First-principles data

cubic Cs2InBiBr6 (space group Fm-3m, #225), +2% equibiaxial strain in (001) | TASK | hole mass (harmonic mean over directions): 0.163 m_e